| formula | symmetry | system | theory | remark | result |
|---|---|---|---|---|---|
| In2SeS | P-6m2 | P-6m2 order with 33% unlike pairs | PBEsol0 | - | theoretical energy gap 1.8 eV |
| SnGe9 | Imm2, orthorhombic | - | DFT-LDA | - | E_form 0.0 eV atom⁻¹ |
| MgCd2ZnS4 | P3m1, trigonal | - | DFT (PBEsol) | - | bulk modulus 63 GPa |
| Rb2TlVO4 | P21/m | - | PBE+U | - | magnetization M 0.0 μ_B/atom |
| RuCoNiSi6 | P3m1, trigonal | -2% uniaxial strain along [1-100] | r2SCAN meta-GGA | - | electronic density of states near the Fermi level (within about 0.2 eV) 0.317 states/eV per atom |
| chromium nitride | I4/mmm, tetragonal | +0.75% shear strain between [110] and [001] | r2SCAN meta-GGA | - | magnetization M 0.0 μ_B/atom |
| Pb3Hf2ZrO9 | P4/mmm, tetragonal | - | r2SCAN meta-GGA | doubtful | harmonic mean of the directional hole effective masses 1.676 m_e |
| HfRu2NbO8 | P2/m, monoclinic | - | SevenNet-l3i5 (machine-learned potential) | without LO-TO splitting | highest optical phonon frequency at Γ 746 cm-1 |
| lutetium niobate | P21, monoclinic | - | DFT (PBEsol) | - | volume 11 Å3/atom |
| Pb2HfTiO6 | Fm-3m | +1.5% biaxial strain in the (001) plane | PBE+U | - | energy difference ΔE with respect to the unstrained lattice 5.997 meV/atom; ⟨σ_∥⟩ (tension positive) 4.524 GPa |
| W3MoO12 | I4mm, tetragonal | at 2 GPa | DFT (PBEsol) | doubtful | harmonic mean of the directional hole effective masses 1.639 m_e |
| Cu2Al5 | P63/mmc, hexagonal | - | r2SCAN meta-GGA | - | electronic density of states near the Fermi level (within about 0.4 eV) 0.329 states/eV per atom |
| BaSr2Nb3O9 | P4/mmm, tetragonal | - | DFT (PBE) | - | ρ_calc 5.975 g/cc; mean nearest-neighbour (NN) spacing 2.203 Å; unit cell dimension a 4.078 Å; length of lattice vector c 12.29 Å; avg. NN distance at the Nb site (6 neighbors) 2.042 Å |
| InGaAl4N6 | P3m1, trigonal | +0.75% biaxial strain in the (0001) plane | DFT (PBEsol) | - | volume 12 Å3/atom |
| CrMnB8 | C2/m, monoclinic | - | DFT-LDA | - | magnetization M 0.0 μ_B/atom |
| tantalum dihydride | Fm-3m, cubic | - | r2SCAN meta-GGA | - | electronic density of states near the Fermi level (within about 0.2 eV) 0.348 states/eV per atom; Fermi-surface average of v_F 5.594 10⁵ m/s |
| Y2HfTiO7 | Cm, monoclinic | - | LAK | doubtful: it includes the strain energy of another functional's geometry | E_form -3.8 eV atom⁻¹ |
| SnSi4C5 | P3m1, trigonal | +1.5% biaxial strain in the (0001) plane, other dimensions held | DFT (PBEsol) | - | harmonic mean of the directional hole effective masses 0.599 m_e; energy difference ΔE with respect to the unstrained lattice 7.817 meV/atom; ⟨σ_∥⟩ (tension positive) 7.303 GPa |
| ScBN2 | Cmm2, orthorhombic | - | rev-vdW-DF2 | - | volume 13 Å3/atom |
| D0a TaNi3 | - | +1.5% uniaxial strain along [001], other dimensions held | DFT (PBE) | - | mean nearest-neighbour (NN) spacing 2.553 Å; minimum first-shell coordination distance d_min of Ta 2.561 Å; distance from Ta to its farthest first-shell neighbor 2.674 Å |
| Mg2ZrO4 | Imma, orthorhombic | - | rigid-ion Morse (force field) | - | volume 12 Å3/atom |
| Sc3GaH12 | R-3m, rhombohedral | - | DFT (PBEsol) | - | volume 16 Å3/atom |
| scandium oxide | C2/m, monoclinic | -2.4% uniaxial strain along [001] | PET-OMat-S (machine-learned potential) | - | energy difference ΔE with respect to the unstrained lattice 4.437 meV/atom; uniaxial tensile stress (negative in compression) -4.798 GPa |
| WMoO6 | Imma, orthorhombic | at 4.5 GPa | HSE06@PBE | - | theoretical energy gap 1.8 eV |
| lanthanum yttrium oxide | P3m1, trigonal | - | DFT (PBE) | - | lowest q = 0 optical phonon frequency ν_opt (minus sign if imaginary) 112.7 cm-1; direction-averaged optical dielectric constant 4.611; directionally averaged long-wavelength refractive index 2.147; birefringence n_∥ − n_⊥ relative to the optic axis -0.047 |
| Mn3HgSTe3 | P3m1, trigonal | - | DFT (PBEsol) | - | volume 29 Å3/atom |
| CoRh3 | Cmmm | - | vdW-DF-C09 | - | electronic density of states near the Fermi level (within about 0.2 eV) 1.768 states/eV per atom; Fermi-surface average of v_F 3.068 10⁵ m/s; spin polarisation in the vicinity of the Fermi level -33.23 %; largest atomic spin magnetic moment 1.742 μ_B |
| Hf2TiNbN4 | R3m, rhombohedral | - | DFT (PBEsol) | - | E_form -1.8 eV atom⁻¹ |
| GdB3C3 | R3m, rhombohedral | - | PET-OMat-S (machine-learned potential) | - | bulk modulus 142 GPa |
| In2GaSb3 | P3m1, trigonal | -2% uniaxial strain along [0001] | SevenNet-l3i5 (machine-learned potential) | - | energy difference ΔE with respect to the unstrained lattice 1.813 meV/atom; uniaxial tensile stress (negative in compression) -0.827 GPa |
| GaTe | - | sheet | HSE06 hybrid DFT | - | ionization potential 5.7 eV |
| Na2Li3F5 | I4/mmm | - | DFT (PBEsol) | - | average electron effective mass 0.78 m_e |